Calculated properties

Ag2La4O (I4/mmm) was studied in DFT (PBEsol), where its density of states within about 0.4 eV of the Fermi level equals 0.901 states/eV per atom.